Calculated properties

[r2SCAN+rVV10] GaSbO3 [R-3]: bulk modulus = 46 GPa